{"formula": "MgHgS2", "sg": "Pmc21", "case": "(110) surface, 10.6 Å thick", "xc": "PBEsol+D3", "remark": "doubtful: it includes the strain energy of another functional's geometry", "surface energy per unit area [J m⁻²]": 0.60}
{"formula": "Ta2Nb5", "case": "thin (0001)-oriented layer, thickness ≈ 13 Å, indexed as {111} in the underlying cubic cell, Mo substituted for the outermost Ta", "xc": "LDA", "mean density of states in a window of roughly ±0.2 eV centred on EF [states/eV per atom]": 1.153}
{"formula": "Fe2AlSi", "sg": "P4/mmm", "case": "(110) surface, 3.9 Å thick", "xc": "GGA-PBEsol", "remark": "doubtful", "spin polarization around the Fermi energy [%]": -56.31}
{"formula": "HfPdCu", "case": "thin (110)-oriented layer, slab thickness of about 7 Å", "xc": "GGA-PBEsol", "a [Å]": 4.726, "unit-cell parameter b [Å]": 8.373, "average nearest-neighbor distance ⟨dNN⟩ [Å]": 2.661, "out-of-plane distance between the outermost atoms [Å]": 4.739}